DFT results

crystal & case & method & remark & lower-limit uptake-rate ratio of hydrogen-passivated germanium to SiO$_2$ at 150 °C (log10 scale) & lower-limit uptake-rate ratio of hydrogen-passivated germanium to SiO$_2$ at 250 °C (log10 scale) & lower-limit uptake-rate ratio of hydrogen-passivated germanium to SiO$_2$ at 350 °C (log10 scale) & upper bound of log₁₀ of the uptake rate on hydrogen-terminated germanium relative to SiO$_2$ at 150 °C & upper bound of log₁₀ of the uptake rate on hydrogen-terminated germanium relative to SiO$_2$ at 250 °C & upper bound of log₁₀ of the uptake rate on hydrogen-terminated germanium relative to SiO$_2$ at 350 °C \\
\hline
hydrogen-terminated germanium (100) (2×1, one hydrogen per dimer atom) compared to amorphous SiO$_2$ with 4.1 OH groups per square nanometer & initial uptake of HfCl4 with no inhibitor, gas-phase precursor at a pressure of 10 Pa & transition-state theory on optB88-vdW//r2SCAN+rVV10 (no better than guessing on published processes) & r2SCAN+rVV10 missed its lab check on sticking probabilities; first steps on ideal surfaces, not a film's selectivity; one patch of a glass that a learned potential made; the limits are for a further step that takes 1 s or no time; the slab has a lower form; this approach missed its lab check on selectivity & -13.9 & -11.9 & -10.5 & -10.8 & -9.5 & -8.6 \\